First-principles data

With DD-PBE0 on HSE06 geometries, we obtain for the Zn-N pair (Zn_{In}–N_{O}) in bixbyite In2O3 (q = -1, S = 1/2, 6-fold coordinated In site with a mean O–In distance of 2.19 Å, approximate C1 symmetry) a total net spin on indium atoms of -0.01 electrons, a total net spin on nitrogen atoms of 0.89 electrons, a total net spin on oxygen atoms of 0.11 electrons and a total net spin on zinc atoms of 0.02 electrons.
With r²SCAN on HSE06 geometries, we obtain for the Ni-In pair (Ni_{i}–In_{Si}) in diamond cubic Si (Fd-3m) (spin-1/2 center with charge 0, near-Cs symmetry) a total net spin on indium atoms of 0.10 electrons, a total net spin on nickel atoms of 0.24 electrons and a total net spin on silicon atoms of 0.66 electrons.